DFT results

## O vacancy with added H and F near the interface of monoclinic HfO2(001) on amorphous SiO2, 0.2 Å from interface 1 in m-HfO2
HSE06 results
remark: one site in one model; not checked against measurements
binding energy (positive if bound) relative to a free H atom and a free F atom (charge +1 before and after): 7.47 eV
binding energy (positive if bound) relative to a free H atom and a free F atom (charge 0 before and after): 8.52 eV
binding energy (positive if bound) relative to a free H atom and a free F atom (charge -2 before and after): 8.75 eV
binding energy (positive if bound) relative to a free H atom and a free F atom (Fermi level at the CBM of monoclinic HfO2): 8.75 eV